Computed values

wurtzite aluminum nitride, aluminum-site manganese, total magnetization (μB): 3 for q = +1, 4 for q = 0
functional: HISS
remark: such values missed their lab check
photoluminescence linewidth at 0 K for recombination of a conduction-band electron with the defect in charge state +1: 0.67 eV

zero-bias junction of w-Al₀.₆₇Sc₀.₃₃N(0001) with Ir-terminated IrAl(001) on both sides, 8 cation planes thick, ordered alloy with zigzag chains of the rarer cation, CsCl-type IrAl strained to fit the film, abrupt single-domain model, polarized from bottom to top, with one N moved from the film's outermost layer into the electrode at the bottom interface, one per 83 Å², neutral cell, planes counted from the interface that the polarization points away from
functional: r2SCAN+rVV10
remark: not checked against measurements; the electrode is strained by up to 5.7%
polar cation–anion offset (out of plane, cation plane no. 7): 0.48 Å
polar cation–anion offset (out of plane, cation plane no. 8): 0.52 Å

C(CH₂CH₃)CH₂CH₂CH₂CH ring adsorbed on Al/Ru-terminated RuAl(110)
functional: RPBE//rev-vdW-DF2
remark: the same calculation in rev-vdW-DF2 missed its lab check
adsorption energy (negative values indicate binding): 0.15 eV
E_f (vs. CH₄(g), H₂(g)): 6.95 eV

formation of Ga(OH)₂(NH₂)(H₂O) and GaF₂(OH)(H₂O) from HF and Ga(OH)₂(NHGaF(OH)(H₂O))(H₂O) in aqueous solution, in pure water, 1 M undissociated molecules, continuum solvation only
functional: DLPNO-CCSD(T)/CBS//B3LYP-D4 plus ωB97M-V/SMD solvation
remark: checked against only a few measurements; the continuum hydrates HF too weakly
ΔG_rxn at 25 °C: -38.4 kJ/mol

otherwise clean Si(001)-2×1 with rebonded SB steps, reaction GeH3* → GeH2* + H* (decomposition of an adsorbed fragment; the group's H moves to a surface Si atom that is two bonds from its site, and its Ge atom bonds to a surface Si atom that is bonded to its site) at two neighbouring rebonded atoms at a step's foot (Si-GeH3 and Si-H), 4.73 nm² cell
functional: RPBE//r2SCAN+rVV10
remark: not checked against measurements; a bare dimer is flat rather than buckled in some state; a structure isn't fully relaxed; its electronic state is in doubt; the steps were kept buckled, though a level form with spins is lower in some methods
reaction energy to the product, at the best site found: 0.06 eV

CH₃OH* → CH₂OH* + H*, Ru(0001), 1.9 chd nm⁻² precoverage, 1.59 nm² cell, chd: 1,3-cyclohexadiene
functional: rev-vdW-DF2
remark: not checked against measurements
ΔEr (each adsorbed species calculated separately): -0.14 eV

an O vacancy with added H near the interface of SiO2 on relaxed Si0.25Ge0.75(001), 0.0 Å into the amorphous SiO2 from interface 1
functional: HSE06 hybrid DFT
remark: one site in one model; shallow levels aren't counted
equilibrium trap charge state with the Fermi level at Ev of Si₀.₂₅Ge₀.₇₅: 1 e
most stable defect charge when the Fermi energy is at the bottom of the Si₀.₂₅Ge₀.₇₅ conduction band: -1 e

TiN (titanium nitride) in Fm3̄m, (332)-oriented surface, unreconstructed, vicinal to Ti-terminated (111), lowest-energy step-edge termination (PBEsol, midway chemical potentials), least-coordinated atom Ti with 3 neighbours, 0.67 excess N atoms per period relative to bulk and terraces
functional: LDA on rescaled PBEsol geometries
remark: not checked against measurements
surface energy σ (chemical potentials midway between the pure elements' limits): 3.96 J/m2

silanol-terminated SiO₂ (α-cristobalite, (101) face) with 4.9 single ≡Si–OH sites per nm², C atom (in C5H7NiO2; bonded to O and 2 C; one of 2 alike) of the adsorbed product of the step O-H* + Ni(acac)2 → O-Ni(acac)* + Hacac, adsorbed at a surface density of 0.61 × 10¹⁴ per cm²
functional: r2SCAN on r2SCAN+rVV10 geometries
remark: the product may have lower forms
net Bader charge of the carbon atom in the ground state: 0.76 e
Bader charge on core-ionised C, counting the hole's positive charge: -0.35 e
number of electrons gained by the adsorbate on core-hole formation from Bader analysis, which overestimates the charge transfer: 0.17

H interstitial at the SiO₂/Si₀.₇₅Ge₀.₂₅(110) interface (Si₀.₇₅Ge₀.₂₅ strained to Si), 0.3 Å into the Si₀.₇₅Ge₀.₂₅ from interface 1, 2 Si neighbours at charge +1, 1 Si at charge -1
functional: TASK
remark: one site in one model; a metastable level in HSE06; its rebonding leaves an atom further out short of a bond; the same calculation in HSE06 missed its lab check
energy of the +1/0 transition level relative to the valence-band edge of Si₀.₇₅Ge₀.₂₅: 0.60 eV
energy of the 0/-1 transition level relative to the valence-band edge of Si₀.₇₅Ge₀.₂₅: 0.05 eV

TaN (tantalum nitride) in P6̄m2, freestanding 3.03 nm (0001) film, 21-layer slab, Ta-terminated on both sides
functional: PBEsol on rescaled r2SCAN geometries
remark: functionals differ widely on its moments
density of states at the Fermi level: 0.158 states/(eV atom)

the aqueous cleavage of the Ge-Si bond of Ge(SiH3)2(OH)-SiH3 (a cluster model of SiGe) by NH2O⁻, 3 further explicit waters, etchant at 1 mol/L, associative path
functional: ωB97M-V/SMD//B3LYP-D4
remark: this method missed its lab check
ΔEel(separated reactants → reactant complex): -58.7 kJ/mol
relative electronic energy of TS1 (Ge–O formation and H transfer, separated reactants set to zero): -35.8 kJ/mol
electronic energy ΔE of the first intermediate (an adduct) with the separated reactants as zero: -52.6 kJ/mol
electronic energy of the bond-cleaved second intermediate (new substituent at the center) measured from the reactants at infinite separation: 10.9 kJ/mol
E_elec(TS3, H transfer) − ΣE_elec(isolated reactants): 37.4 kJ/mol
electronic energy ΔE of the product complex referenced to the free reactants: -57.3 kJ/mol